DFT results

Within GGA-PBE, Ta₂Nb₅VN₈ in P3m1 is found to have a formation energy of -0.76 eV atom⁻¹.